Simulation summary

Crystal; Symmetry; Case; Functional; Remark; Result
CsClF6; R-3m, rhombohedral; +2% uniaxial strain along [11-20], other dimensions held; HISS; -; "calculated min. direct gap 5.310 eV; strain energy 0.323 meV per atom; applied uniaxial stress (σ > 0 for tension) 0.229 GPa"
VCuAl; I4mm, tetragonal; -; HSE06; -; calculated E_g 0.00 eV
ordered ZnS0.5Se0.5; Pmn21, orthorhombic; -; PBEsol; -; ΔE_f -0.74 eV atom⁻¹
Rb6Au2IBr3; C2, monoclinic; -; r2SCAN+D4; -; calculated E_g 3.67 eV
Al5N2As3; R3m, rhombohedral; -; PET-OMat-S (machine-learned potential); -; wavenumber of the lowest-lying optical phonon at the Brillouin zone centre (negative if imaginary) 55.04 cm-1
Fe6Ni3SiGe2; Imm2, orthorhombic; -; r2SCAN; -; average distance d_avg from Si to the 8 nearest atoms 2.438 Å
Ti2NbRuAl4; Pmmm, orthorhombic; -; LAK; doubtful: it includes the strain energy of another functional's geometry; ΔE_f -0.50 eV atom⁻¹
BaSbO3; R-3, rhombohedral; -2.25% biaxial strain in the (11-20) plane; HISS+SOC; -; wavenumber of the lowest-lying optical phonon at the Brillouin zone centre (negative if imaginary) 60.26 cm-1
LaAgPt2Al2; Cccm, orthorhombic; -; WC; doubtful; density of states within about 0.4 eV of the Fermi energy 0.560 states/eV per atom
Co2Pt2NiAl; P4mm, tetragonal; -; LDA; doubtful: it includes the strain energy of another functional's geometry; ΔE_f -0.23 eV atom⁻¹
Sr5S4Se; C2/m; -; r2SCAN; -; directionally averaged hole effective mass (harmonic mean) 0.556 m_0
Pd3Pt3Ag2; C2/m, monoclinic; -; PET-MAD-S 1.6 (machine-learned potential); -; bulk modulus B_0 175 GPa
Pd4Au; Immm, orthorhombic; -; EAM (force field); -; bulk modulus B_0 184 GPa
Pb2Ge2PAs3; C2, monoclinic; -; PET-OMAD-S (machine-learned potential); -; mean atomic volume 25.4 Å³ per atom
CdN6; C2, monoclinic; -; PBEsol; -; "wavenumber of the lowest-lying optical phonon at the Brillouin zone centre (negative if imaginary) 50.67 cm-1; direction-averaged optical dielectric constant 3.469; directionally averaged long-wavelength refractive index 1.863"
MgHgZn2S4; I-42m; -; PET-OMat-S+D3(BJ) (machine-learned potential); -; ΔE_f -0.85 eV atom⁻¹
ScPS2Se2; C2, monoclinic; -; HSE06; -; effective mass of electrons 0.94 m_0
Sc2RuFe; P4/mmm, tetragonal; -; HSE06; doubtful; ΔE_f -0.44 eV atom⁻¹
ordered Ge0.25Si0.75; I-42d, tetragonal; +1.5% uniaxial strain along [100]; HSE06; -; wavenumber of the lowest-lying optical phonon at the Brillouin zone centre (negative if imaginary) 123.0 cm-1
Ti4ZrN4; I4/m; -1.5% biaxial strain in the (001) plane; r2SCAN; -; wavenumber of the lowest-lying optical phonon at the Brillouin zone centre (negative if imaginary) 188.9 cm-1
TaCo2Al; P4/mmm, tetragonal; -; PET-OMAD-S (machine-learned potential); -; bulk modulus B_0 200 GPa
half-Heusler TiPtGe; F-43m, cubic; at 3 GPa; r2SCAN; without LO-TO splitting; top zone-centre optical mode 258 cm-1
Cs2Au2TiS4; C222, orthorhombic; -; r2SCAN; -; effective mass of electrons 0.65 m_0
ZrAgCd2; P4/mmm; -; MACE-MPA-0 (machine-learned potential); -; bulk modulus B_0 68 GPa
BaCu3O4; Cmmm; +1% biaxial strain in the (010) plane; r2SCAN; -; calculated E_g 0.49 eV
NbV2RuN4; P3m1, trigonal; -; PBEsol; -; "ρ_calc 7.865 g/cm3; average nearest-neighbor distance 2.092 Å; lattice parameter a 2.826 Å; length of lattice vector c 10.74 Å; mean distance between the vanadium site and the 6 closest atoms 2.070 Å"
Ta2Nb3Mn; R-3m, rhombohedral; -; HSE06; -; mean atomic volume 17.1 Å³ per atom
ordered TiS0.5Se1.5; P-1, triclinic; -; LDA; doubtful: it includes the strain energy of another functional's geometry; ΔE_f -1.19 eV atom⁻¹
IrAl5; Pmmm; -; HISS; -; wavenumber of the lowest-lying optical phonon at the Brillouin zone centre (negative if imaginary) 112.4 cm-1
Fr2BaSrF6; Fm-3m; +1% biaxial strain in the (111) plane; LDA; -; calculated E_g 5.17 eV
NiSbTe; Pmn21; -; HSEsol; -; calculated E_g 0.00 eV
Al3PSb2; P3m1; -; PET-OMat-S+D3(BJ) (machine-learned potential); -; wavenumber of the lowest-lying optical phonon at the Brillouin zone centre (negative if imaginary) 32.44 cm-1